First-principles data

Crystal  Case  Theory  Remark  Result
parallel-aligned InSe homobilayer with AbbA-BccB stacking order  2 GPa pressure applied perpendicular to the layers, first letter is the lowest site, anion sites in capitals  LDA  not checked against measurements  valence band maximum with respect to the top-surface vacuum level -5.683 eV; E_CBM − E_vac (top side) -4.723 eV
amorphous InGaZnO4  O atom (neighbours Zn at 1.93 Å (which has 5 O), Zn at 1.99 Å (4 O), In at 2.09 Å (6 O), Zn at 2.33 Å (5 O)), defect-free, quenched sample 5, 1 eV broadening, energy scale calibrated to ZnO's measured peak  r2SCAN with a full core hole  not checked against measurements; a learned potential made the glass  O K-edge σ_abs at peak 1 of 3 1.05 Mb; O K-edge XANES peak height (absolute cross section, 2nd of 3 peaks) 0.78 Mb; O K-edge absorption cross section at the 3rd of 3 peaks 0.47 Mb
the gas-phase reaction TaCl4(O2CH) → TaHCl4 + CO2  -  r2SCAN-D4//PBE0-D3(BJ)  not checked against measurements  reaction enthalpy ΔHr at T = 298 K 118.8 kJ mol⁻¹
cadmoselite (cadmium selenide)  nitrogen on the selenium site  DD-RSH-CAM  -  nearest-neighbour N–Se distance, charge state +3 1.73 Å; nitrogen displacement from the lattice site in the +3 charge state 2.30 Å; nearest-neighbour N–Se distance, charge state +2 1.81 Å; nitrogen displacement from the lattice site in the +2 charge state 1.36 Å; nearest-neighbour N–Cd distance, charge state 0 2.17 Å; nitrogen displacement from the lattice site in the 0 charge state 0.46 Å
a single Mo adatom on W(110) with Pt in a quarter of its top layer  -  r2SCAN+rVV10  not checked against measurements; the added element's arrangement is assumed  hopping barrier along the easiest diffusion direction 1.172 eV; adatom–substrate atom exchange barrier 1.168 eV
conversion of adsorbed Mo(NH)F2 to adsorbed Mo(HF)NF on Mo/N-terminated β-Mo2N(001)  -  rev-vdW-DF2  this method puts whole depositions too far uphill  reaction energy at infinite separation of the adsorbed species 1.79 eV
gas-phase dissociation n-C3F7OCH3⁻ (in loosely held pieces) → CF3CF2CF2OCH2⁻ + H  parent molecule: heptafluoropropyl methyl ether  ωB97M-V//ωB97X-D3(BJ)  not checked against measurements  energy of dissociation at 0 K 3.88 eV
clean (0001) facet of Ru  bis(ethylcyclopentadienyl)ruthenium adsorbed on a full inhibitor layer of benzenethiol (bound by PhSH → C6H5* + S* + ½ H2; 1.9 per nm²), less one molecule per cell,, cell footprint 1.57 nm²  r2SCAN+rVV10  the inhibitors move aside, over an unknown barrier  closest C···Ru contact, C of the molecule to Ru of the surface 2.17 Å; min. d(Ru···Ru) between adsorbate and surface 2.45 Å; z(Ru, precursor) − z(top heavy atom, undisturbed layer) 0.0 Å; net Bader charge of the adsorbed molecule -0.30 e
amorphous indium-zinc oxide (1:2 In:Zn)  Zn atom (bonded to 4 O; 3.50 Å from the defect) at an O vacancy holding two H (charge +2; as one H on metal and a hydroxyl; the missing O was bonded to 2 In and 2 Zn; nearest metals Zn at 1.9 Å, In at 2.0 Å, In at 2.3 Å, Zn at 3.0 Å and Zn at 3.5 Å)  HSE06 on r2SCAN geometries  such values missed their lab check; a learned potential made the glass  ⁶⁷Zn NQCC (C_Q) 29.0 MHz
an extra Ru atom in borophosphosilicate glass with three B and two P to 14 Si  charge +2, Fermi level at mid-gap, mean over cells' lowest sites  PBEsol on r2SCAN geometries  not checked against measurements; the glass is a bond-switching model  heat of solution relative to bulk Ru 6.57 eV; solution energy with a gas-phase Ru atom as reference -1.20 eV
gas-phase dissociation MoOCl(OMe) → MoCl(OMe) + O  -  ωB97M-V//ωB97X-D3(BJ)  not checked against measurements  ΔE_diss(0 K) 6.61 eV
the reaction SiH3SiH* → SiH3* + SiH* on Si-terminated tetragonal MoSi2(112)  -  harmonic transition-state theory on RPBE//rev-vdW-DF2  -  log10 of the forward rate coefficient in s⁻¹ at 200 °C 5.3; log10 of the forward rate coefficient in s⁻¹ at 300 °C 6.5; log10 of the forward rate coefficient in s⁻¹ at 400 °C 7.3